formula & space group & system & theory & remark & result \\
\hline
cubic MgCuSn & No. 216 & - & r2SCAN with spin–orbit coupling & not checked against measurements & S$_F$, summed over both spins 28.1 Å⁻²; v$_F$ (Fermi-surface average) 10.8 ×10⁵ m/s; g(E$_F$), electronic density of states per atom at the Fermi level 0.329 states/(eV atom) \\
MoSi2 & I4/mmm & Ni on Si's site & PBEsol on r2SCAN geometries & not checked against measurements; may not be converged with the cell's size & defect formation energy of dissolved Ni, chemical potentials fixed by bulk Ni and bulk Si 1.65 eV \\
the reaction CCCHCHO* → CHCHCC* + O* on Cu(111) & - & - & RPBE//rev-vdW-DF2 & - & activation barrier relative to the adsorbed reactant 1.95 eV \\
methylated amorphous SiO2 (a model of SiOCH), with 2.8 Si-CH3 and 1.4 OH per nm² & - & reaction O-H* + MoO2Br2 → O-MoOBr2(OH)*, 1.45 nm² cell, gas at 10 Pa & transition-state theory on r2SCAN+rVV10 & this method missed its lab check on sticking probabilities; one patch of a glass that a learned potential made; the slab may have a lower form; with estimated vibrations & log10(ν / s⁻¹) of the reaction out of the adsorbed state at 250 °C 12.3; log10(k/s⁻¹) from the adsorbed state at 250 °C 3.3 \\
theta-Al$_2$O$_3$ & No. 12 & pair made of an aluminum vacancy and a hydrogen interstitial, minimum-energy configuration at every charge state & DFT-HSE06 & the supercell may bias an open shell's anisotropy; not checked against measurements & Fermi level above E$_V$ at which the stable charge state changes between 0 and -1, for a hydrostatic volume change of -1.5% 0.991 eV; Fermi level above E$_V$ at which the stable charge state changes between 0 and -1, for a hydrostatic volume change of +1.5% 1.071 eV; thermodynamic transition level ε(0/-1) relative to the valence band maximum under -2% biaxial strain in the (001) plane 0.876 eV; thermodynamic transition level ε(0/-1) relative to the valence band maximum under +2% biaxial strain in the (001) plane 1.205 eV; ε(0/-1) − E$_{VBM}$ under [100] uniaxial stress at -1% strain 0.993 eV; ε(0/-1) − E$_{VBM}$ under [100] uniaxial stress at +1% strain 1.070 eV \\
beta-Si$_3$N$_4$ & No. 176 & tantalum replacing silicon, M$_{tot}$ = 0 μ_B at q = +1, M$_{tot}$ = 1 μ_B at q = 0 & DFT-r2SCAN & such values missed their lab check & energy released on relaxing charge state +1 from the equilibrium geometry of charge state 0 to its own 0.76 eV; S (q = +1, from the q = 0 geometry) 16; effective mode energy in charge state +1, one-dimensional +1/0 configuration coordinate 37 meV; energy released on relaxing charge state 0 from the equilibrium geometry of charge state +1 to its own 0.71 eV; S (q = 0, from the q = +1 geometry) 16; effective mode energy in charge state 0, one-dimensional +1/0 configuration coordinate 35 meV \\
zinc-blende GaAs & F-43m & interstitial Ru & DFT-r2SCAN & - & shortest Ru–Ga bond length, q = +2 2.53 angstrom; shortest Ru–Ga bond length, q = +1 2.52 angstrom; shortest Ru–Ga bond length, q = 0 2.52 angstrom \\
second transition state in the aqueous cleavage of the Hf-O bond of Hf(OH)3-OTi(OH)3 (a cluster model of doped or mixed HfO2) by F⁻ & - & 3 further explicit waters, etchant at 1 mol/L, a path on which the metal first binds the new group; at this point: H transfer & ωB97M-V/SMD//B3LYP-D4 & - & Hf–O(leaving group) Wiberg bond index 0.54; IAO-derived charge of the hafnium center 1.73 e; IAO charge q(O) of the leaving atom -0.86 e \\
SnF4(001) & - & reaction Sn* + 4 F* + 2 Al(CH3)3(g) → Sn vacancy + SnF2(CH3)2(g) + 2 AlF(CH3)2(g) at a top Sn atom (originally bonded to 6 F), 1.65 nm² cell & ωB97M-V//r2SCAN+rVV10 & r2SCAN+rVV10 missed its lab check on which materials etch & overall reaction energy, normalised to the number of atoms removed 0.94 eV \\
reaction Ni(CH2CHCH2)Cp(g) + Si2H6(g) → NiSi2(s) + CpH(g) + CH3CHCH2(g) + 2 H2(g) & - & - & RPBE//rev-vdW-DF2 & this method missed its lab check, putting depositions too far uphill & electronic energy of reaction -2.17 eV; free energy change of the reaction at 200 °C, 1 bar of each gas -3.20 eV; free energy change of the reaction at 300 °C, 1 bar of each gas -3.43 eV; free energy change of the reaction at 400 °C, 1 bar of each gas -3.65 eV \\
wurtzite AlN & No. 186 & oxygen replacing nitrogen, charge state +1 & DFT-PBEsol & - & distance between O and its 3 nearest Al neighbours 1.96 angstrom; radial force constant k$_r$ between O and each of its 3 nearest Al neighbours 2.6 eV/Å²; interatomic distance r(O–Al) to the 4th closest Al atom 1.97 angstrom; O–Al stretching force constant for the 4th nearest Al atom 1.9 eV/Å² \\
bare tungsten(110) & - & HfCl4 adsorbed on a full inhibitor layer of C6H6 (bound by C6H6 → C6H5* + ½ H2; 2.7 per nm²), less one molecule per cell,, 1.48 nm² periodic slab model & r2SCAN+rVV10 & - & closest Cl···W contact, Cl of the molecule to W of the surface 2.58 angstrom; closest Hf···W contact, Hf of the molecule to W of the surface 2.66 angstrom; precursor Hf height above the top non-hydrogen atom of the undisturbed layer 0.1 angstrom; q$_{Bader}$ of the adsorbed molecule -0.69 e \\
a-InGaZnO (In:Ga:Zn = 3:1:1) & - & H atom (of a hydroxyl; nearest O at 0.975 and 2.18 Å; its O has In at 2.13 Å (which has 6 O), In at 2.18 Å (6 O), In at 2.25 Å (6 O)) at interstitial H (charge +1; as a hydroxyl; nearest metals In at 2.4 Å, In at 2.5 Å, In at 2.6 Å, Ga at 3.1 Å and In at 3.1 Å) & LAK on r2SCAN geometries & such values missed their lab check, which had only other elements; a learned potential made the glass & ²H QCC (C_Q) 0.267 MHz; η (EFG) 0.01 \\
4H-SiC & P63mc & As on Si's site next to interstitial H, 4H polytype, charge 0, Cs symmetry, local vibrational mode: the highest of 3 & PBEsol at r2SCAN's lattice & - & wave number within the harmonic approximation 1455 cm^-1 \\
gas-phase dissociative electron attachment e⁻ + Rh(iPr-amd)(CO)2 → Rh(iPr-amd)(CO)⁻ + CO & - & iPr-amd: N,N'-diisopropylacetamidinato & r2SCAN-D4//ωB97X-D3(BJ) & not checked against measurements & thermochemical reaction threshold ΔE(0 K) 1.19 eV \\
amorphous InGaZnO$_4$ (a-InGaZnO$_4$) & - & O atom (bonded to 3 In and 1 Ga; 3.59 Å from the defect) at interstitial H (charge -1; as a hydroxyl; nearest metals Ga at 2.7 Å, In at 2.8 Å, In at 2.8 Å, Zn at 2.9 Å and In at 2.9 Å) & HSE06 on r2SCAN geometries & such values missed their lab check; a learned potential made the glass; it may ionize in a larger cell; metals trap two of the electrons, and in HSE06 such forms are almost never as stable as charge +1 & nuclear quadrupole coupling constant C_Q of ¹⁷O -2.36 MHz \\